Calculated properties

TaPF (Cmmm) by DFT (PBEsol) => V/N 15.9 A^3/atom
Pb2Sn2Se3Te3 (Cm) by PET-OMat-S (machine-learned potential) (remark: doubtful: it includes the strain energy of another functional's geometry) => formation energy -0.27 eV per atom
ordered Hf0.5Ti0.5B2 (P6/mmm), +3.6% [0001] uniaxial strain, lateral dimensions fixed by WC => calculated band gap 0.00 eV
ordered GeTe0.25Se0.75 (R3m) by DFT (PBE) => V/N 25.0 A^3/atom
Ag3In2CoO6 (silver indium cobalt oxide) (C2/m) by PET-OMAD-S (machine-learned potential) => V/N 13.2 A^3/atom
TiSiO4 (F-43m), initial space group F-43m by PBE+U (remark: doubtful) => directional harmonic mean hole mass ⟨1/mh*⟩⁻¹ 1.661 m_0
ordered Ba0.5Sr0.5CuO2 (Amm2), ε_[100] = -0.8%, uniaxial by DFT (PBE) => density of electronic states g(E) within roughly 0.2 eV on either side of the Fermi level 0.182 states/eV per atom, strain energy 0.628 meV/atom, longitudinal stress in uniaxial tension (+) or compression (−) -1.102 GPa
In4GaSb5 (Imm2) by r2SCAN meta-GGA => longest Ga–neighbour distance in the first coordination sphere 2.718 Å